Calculated properties

We ran MS2 on Hf3Pt2NiAl3 [P-62m] and found that its density of states within about 0.2 eV of the Fermi level is 0.292 states/eV per atom.
When PdSe2 [Pnnm] is calculated with r²SCAN+D3(BJ), the density of states within about 0.2 eV of the Fermi level is 0.541 states/eV per atom.